| crystal | symmetry | system | theory | remark | result |
|---|---|---|---|---|---|
| gas-phase reaction MoO2Br2 + HOSiH2OSiH2OH → MoO(OSiH2OSiH2OH)(OH)Br2 | - | second reactant: a molecular model of a pair of neighbouring silanols; surface modeled: silica | PBE0-D3(BJ)//ωB97X-D3(BJ) | not checked against measurements; the new group bends back onto the metal, which a surface may not allow | reaction enthalpy ΔH_r (298 K) -48.2 kJ/mol |
| amorphous SiCN:H with a hydrogen content of 21 at.% (simulation cell Si46N32C26H28) | - | one CO molecule, at the bottleneck window of one cell, a ring made up of 9 Si, 4 C and 5 N, centered 1.4 Å from the nearest atom of the guest-free glass, shortest contact r(O···H) = 1.93 Å | r2SCAN on r2SCAN+rVV10 geometries | not checked against measurements; the glass is a bond-switching model; for the intact gas, which may also react with the glass | energy barrier for permeation from the gas phase to the highest saddle point on the most favourable path through the glass 2.36 eV; diffusion barrier (highest point on the lowest-barrier path through the glass, relative to the lowest-energy site) 1.95 eV |
| anatase titanium dioxide | I4_1/amd, tetragonal | substitutional Cu impurity at the Ti site, charge +2, spin 5/2, about Cs symmetry, nucleus: O with 3 Ti at 1.91 to 2.01 Å, 3.78 Å from the atom with the most spin, mean of 2 alike | r2SCAN on HSE06 geometries | a lower, rearranged state exists; in a test radical the isotropic part was over 25% off the all-electron value | ¹⁷O A_iso -2.37 MHz; ¹⁷O anisotropic HFCC A_aniso (A∥ = A_iso + 2A_aniso) -1.83 MHz |
| cubic rocksalt (B1) Al0.67Sc0.33N doped with titanium on 18.8% of the cation sites, charge-balanced by vacancies on 6.25% of the cation sites | - | no applied stress, one SQS realization with cell contents Al20Sc16Ti9N48 | HSE06 on r2SCAN+rVV10 geometries | not checked against measurements | valence band top measured from that of the wurtzite phase, using anion alignment -0.03 eV; CBM offset from the wurtzite phase with alignment at the anions -1.15 eV |
| Mo_4 on single-layer MoSe2 | - | without surface reaction | HSE06+D3(BJ)//r2SCAN+rVV10 | the same calculation in r2SCAN+rVV10 missed its lab check; rests on an intact structure that is metastable against reacting with the surface; the program warned about an electronic state | energy of the heaped or upright form less the flat-lying form -0.17 eV |
| methyl-terminated amorphous SiO2 with residual OH (2.8 Si-CH3 and 1.4 OH per nm²), a model of SiOCH | - | reaction Hacac → acac* + H* (by O-H scission, opening one of the surface's Si-O bonds; Hacac = acetylacetone (enol)), supercell area of 1.45 nm² | r2SCAN+rVV10 | one patch of a glass that a learned potential made; the slab may have a lower form | d_TS(H–O) of the bond formed in the reaction 1.04 Å; d_TS(O–Si) of the bond formed in the reaction 1.71 Å; d_TS(O–H) of the bond cleaved in the reaction 1.43 Å; d_TS(O–Si) of the bond cleaved in the reaction 2.03 Å; lower bound on the saddle-point imaginary frequency 60 cm-1 |
| gas-phase reaction HfI4 + SiH(OSiH3)3 → Hf(Si(OSiH3)3)I3 + HI | - | second reactant: a molecular model of a hydride; surface modeled: silica | PW6B95-D3(BJ)//ωB97X-D3(BJ) | not checked against measurements; the new group bends back onto the metal, which a surface may not allow | reaction enthalpy ΔH_r (298 K) 177.6 kJ/mol |
| a-InGaZnO4 at a low density of 5.24 g/cm³ | - | O atom (bonded to 2 In and 2 Zn at 1.90 to 2.17 Å), pristine structure from quench run 6 | HSE06 on r2SCAN geometries | such values missed their lab check; a learned potential made the glass | ¹⁷O quadrupolar coupling constant C_Q 2.12 MHz |
| V_O+NH near the interface of amorphous HfO2 on amorphous In2O3 | - | 6.5 Å deep in a-In2O3, measured from interface 1 | r²SCAN | one site in one model; a lower structure may be missing; the passivant doesn't stay bonded at the defect; not checked against measurements | energy released on binding a free NH radical (positive if bound), charge +2 throughout 2.66 eV; energy gain upon attaching a gas-phase NH radical (E_F − E_VBM = 0 in amorphous In2O3) 2.66 eV; binding energy E_B w.r.t. an isolated NH radical (E_F = (E_C + E_V)/2 in a-In2O3, positive means bound) 2.70 eV |
| a shorted capacitor of polar (Pca21) Hf0.5Zr0.5O2 (001) between B-ended TiB2(0001) electrodes | - | 8 cation planes thick, ordered alloy, AlB2-type TiB2 strained to fit the film, abrupt single-domain model, polarization counted from cubic fluorite, at the interface that the polarization points toward | r2SCAN+rVV10 | not checked against measurements; the film reconstructed here | areal number density of film O to electrode B contacts 5.0 per nm²; minimum d(O–B) across the interface (film O, electrode B) 1.50 Å; average O(film)–B(electrode) contact distance 1.52 Å; areal number density of film Hf to electrode B contacts 16.4 per nm²; minimum d(Hf–B) across the interface (film Hf, electrode B) 2.50 Å; average Hf(film)–B(electrode) contact distance 2.73 Å |
| gas-phase ion-pair formation e⁻ + ZrCl3(dmp) → ZrCl2(dmp)⁺ + Cl⁻ + e⁻ | - | dmp: 3-dimethylaminopropyl | PBE0-D3(BJ)//ωB97X-D3(BJ) | not checked against measurements | minimum energy thermochemically required for the reaction at 0 K 6.91 eV |
| N-adsorbed Mo(110) (θ = 4.8 N/nm², initially adsorbate-free surface) | - | reaction NH3(g) → N(surface) + 3/2 H2(g), cell area 0.84 nm² | rev-vdW-DF2//r2SCAN+rVV10 | r2SCAN+rVV10 missed its lab check | integral reaction energy at this coverage, averaged from zero coverage -1.03 eV |
| Al2O3 on As-terminated In0.5Ga0.5As(001) | - | As atom (bonded to 1 Ga at 2.46 Å, 1 Al at 2.51 Å and 1 In at 2.69 Å; 0.0 Å from the defect's centre; 0.8 Å into the In0.5Ga0.5As from the interface) at an As dangling bond (backed by one Al, one Ga and one In) (charge -1; 0.8 Å into the In0.5Ga0.5As from the interface) in a stack | HSE06 ΔSCF | atoms' shifts narrowly missed their lab check; one small model of the interface; the alloy is an ordered stand-in | As 3d binding energy minus its average over interior sites of the In0.5Ga0.5As without the defect -0.56 eV |
| surface reaction BO(ads) → B(ads) + O(ads) on Al/Ir-terminated IrAl(110) | - | - | rev-vdW-DF2 | this method missed its lab check | activation energy from the adsorbed reactant 1.78 eV |
| CHCHCHC* + O* → CCHCHC* + OH* step on the (111) surface of Rh | - | - | RPBE//rev-vdW-DF2 | not checked against measurements | reaction energy E_rxn, non-interacting separate adsorbates 0.07 eV |
| a (110) superlattice of rock-salt MgO and CaO | - | 3 and 1 cation planes in turn, stress-free | LDA | not checked against measurements | energy relative to 0.75 rock-salt MgO + 0.25 rock-salt CaO 180.4 meV per formula unit |
| wurtzite beryllium oxide | P6_3mc, hexagonal | substitutional Zr impurity at the Be site, growth conditions chosen to minimise the dopant's formation energy, chemical potentials of -0.15 eV (Zr) and -0.28 eV (Be) referenced to the elements | r2SCAN with HSE06 band edges | not converged with the cell's size; not checked against measurements | formation energy at the VBM for charge state +1 0.78 eV; formation energy at the VBM for charge state 0 7.20 eV; formation energy at the VBM for charge state -1 15.50 eV; formation energy at the VBM for charge state -2 24.00 eV; formation energy at the VBM for charge state -3 32.94 eV |
| [MoO3(H3SiO4)]⁻ in aqueous solution | - | tetrahedral, singlet, ligand bound by 1 O, protonated at O ×3; ligand, in any protonation state: silicate | ωB97M-V/SMD//B3LYP-D4 with no outer waters | - | IAO charge on Mo 1.88 e; partial charge of the coordinated H3SiO4 group in the intrinsic atomic orbital basis -0.49 e; mean IAO partial charge per oxo oxygen -0.80 e; IAO partial charge of the most positively charged hydrogen atom 0.425 e |
| aqueous [Cu(C3H5NO2S)(H2O)3] complex | - | square pyramidal, doublet, ligand bound by 1 amine N and 1 thiol S; ligand, in any protonation state: L-cysteinate | ωB97M-V/SMD//B3LYP-D4 with no outer waters | - | WBI(Cu–N_amine) 0.26; Wiberg bond order from Cu to the ligand's thiol S 0.51; minimum Cu–water Wiberg bond order 0.06; highest WBI among the Cu–H2O bonds 0.15 |
| Si | Fd-3m | recoiling Si atom, bonded to 4 Si, 144-atom cell at 0 K, kicked about 3° off [-2-1-1], 59° from pointing at a bonded neighbour, on a line that passes 0.8 Å from the Si atom 4.4 Å ahead, one trajectory after a recoil of 11.9 eV | r2SCAN molecular dynamics | - | distance of the primary knock-on atom (PKA) from its initial position at 3.75 fs 0.34 Å; distance of the primary knock-on atom (PKA) from its initial position at 5.03 fs 0.45 Å; distance of the primary knock-on atom (PKA) from its initial position at 7.66 fs 0.67 Å; distance of the primary knock-on atom (PKA) from its initial position at 11.84 fs 1.00 Å; distance of the primary knock-on atom (PKA) from its initial position at 16.32 fs 1.34 Å; distance of the primary knock-on atom (PKA) from its initial position at 24.39 fs 1.89 Å |
| isolated slab with 6 metal-atom layers built from bulk P42/nmc Hf0.5Zr0.5O2 in the (110) orientation | - | hkl for a 3.6 × 3.6 × 5.2 Å cell, Hf/Zr planes alternating, 1 × (O → 2 Cl) per face per 26 Å² | r2SCAN+rVV10 | not checked against measurements; the film left that phase as it relaxed, and what it became depends on the search | mean effective coordination number CN_eff for cation plane 1 from the top surface and its counterpart from the bottom surface 6.2; mean effective coordination number CN_eff for cation plane 2 from the top surface and its counterpart from the bottom surface 6.8; mean effective coordination number CN_eff for cation plane 3 from the top surface and its counterpart from the bottom surface 6.8 |
| zinc blende ZnO with In on 4.17% of the cation sites and compensating vacancies on 2.08% of the cation sites | - | stress-free, one quasi-random Zn45In2O48 cell | r2SCAN+rVV10 | not checked against measurements | energy relative to the wurtzite-type (B4) structure 20.0 meV per formula unit |
| gas-phase dissociative ionization e⁻ + CuCp(SMe2) → CuCp⁺ + Me2S + 2 e⁻ | - | - | ωB97M-V//ωB97X-D3(BJ) | not checked against measurements | minimum energy thermochemically required for the reaction at 0 K 9.06 eV |
| gaseous Si(OMe)3(OiPr)⁺ | - | doublet, cation of: isopropoxytrimethoxysilane | ωB97X-D3(BJ) | - | ZPE correction 6.174 eV |
| wurtzite Al0.83Sc0.17N with 4.17% Lu on the cation sublattice | - | zero stress, one Al38Sc8Lu2N48 special quasirandom structure (SQS), single-domain | PBEsol | not checked against measurements | C11 316 GPa; C12 141 GPa; C13 125 GPa; C33 249 GPa; C44 96 GPa |
| Mg-doped tetragonal (P42/nmc) Hf0.5Zr0.5O2 with Mg on 9.38% of cation sites and compensating vacancies on 4.69% of O sites | - | no applied stress, one SQS realization with cell contents Zr15Hf14Mg3O61 | r2SCAN+rVV10 | - | mean Bader net atomic charge on magnesium 1.77 e; mean Bader net atomic charge on hafnium 2.72 e; mean Bader net atomic charge on zirconium 2.69 e; mean Bader net atomic charge on oxygen -1.37 e |
| gas-phase dissociative ionization e⁻ + AsH2(OMe) → AsH(OMe) + H⁺ + 2 e⁻ | - | - | PBE0-D3(BJ)//ωB97X-D3(BJ) | not checked against measurements | minimum energy thermochemically required for the reaction at 0 K 16.50 eV |
| SiCl(CH3)3 + HCOOH → SiCl(CH3)2(OCHO) + CH4 (gas-phase protonolysis) | - | - | ωB97X-D3(BJ) | - | internuclear separation of the reacting Si–C bond in the first reactant 1.86 Å; BO_Mayer(Si–C) of the reacting bond in reactant 1 1.15; first reactant's Hirshfeld charge on silicon 0.39 e; reacting H-O bond distance in reactant 2 0.97 Å; Mayer bond order in reactant 2 of the H–O bond involved in the reaction 0.95 |
| a-Si3N4 surface bearing 4.3 NH2 groups and 4.3 NH groups per nm² | - | tricarbonyl(trimethylenemethane)ruthenium adsorbed on a full inhibitor layer of benzotriazole (bound by benzotriazole + NH2* → C6H4N3* + NH3; 3.4 per nm²), supercell area of 1.16 nm² | transition-state theory on HSE06-D3(BJ)//r2SCAN+rVV10 | not checked against measurements; one patch of a glass that a learned potential made; the slab has a lower form; with estimated vibrations | Arrhenius desorption activation energy of the intact molecule at 250 °C 0.52 eV; log10 of the rate coefficient for molecular desorption in s⁻¹ at 150 °C 11.4; log10 of the rate coefficient for molecular desorption in s⁻¹ at 250 °C 12.6 |
| 4H-SiC(0001), with one H on each top Si atom, after adsorbing 6.1 HCl per nm² | - | 0.98 nm² cell | r2SCAN+rVV10 | a rebuilt layer, which a real surface needn't reach; from a provisional projection; on the hexagonally stacked one of this polytype's two terraces | ⟨ICOHP⟩ of H–C bonds, added H bound to 1 C -8.52 eV; ICOBI bond index of the H–C bonds, averaged over added H with C coordination number 1 0.90 |
| gas-phase ion-pair formation e⁻ + c-C4H6F2 → C4H6F⁺ (SMILES F[C]1CCC1) + F⁻ + e⁻ | - | parent molecule: 1,1-difluorocyclobutane | r2SCAN-D4//ωB97X-D3(BJ) | not checked against measurements | minimum energy thermochemically required for the reaction at 0 K 8.88 eV |
| cyclo-C(C)CHCHCHCH adsorbed on Ir(211) | - | - | rev-vdW-DF2 | - | adsorbate net charge from Bader charge analysis -0.39 e; adsorption-induced work function change at a coverage of one adsorbate per 1.09 nm² -0.86 eV; highest harmonic vibrational frequency of the adsorbate 3121 cm-1 |